| formula | space group | system | lab value | theory | surface energy [J/m²] |
|---|---|---|---|---|---|
| (31-1) Cd2Mn3O8 surface | No. 12 | - | - | r2SCAN+U | 1.04 |
| (110) CuBe2GaSe4 surface | No. 121 | - | - | r2SCAN meta-GGA | 0.48 |
| Ac6OsO12 | R-3 | (10-10) surface | - | r2SCAN meta-GGA | 0.79 |
| (010) Hf3AlN surface | No. 63 | - | - | r2SCAN meta-GGA | 2.24 |
| (241) monoclinic Gd2MoO6 surface | - | - | - | r2SCAN+U | 0.97 |
| (100) GaSn2Bi surface | No. 122 | - | - | r2SCAN meta-GGA | 0.55 |
| B2 CoAl | Pm-3m | (210) surface | - | r2SCAN meta-GGA | 2.67 |
| (111) BaSrCaWO6 surface | No. 8 | - | - | r2SCAN+rVV10 | 1.35 |
| (110) InTe surface | No. 140 | - | - | DFT (PBEsol) | 0.22 |
| (100) ScHf4N4 surface | No. 87 | - | - | r2SCAN meta-GGA | 2.05 |
| VSb3O7 | P-1 | (01-2) surface | - | DFT (PBEsol) | 0.31 |
| (20-23) alpha-Ti surface | No. 194 | - | Ti (P63/mmc): mean surface energy 1.7 J/m² | r2SCAN meta-GGA | 2.15 |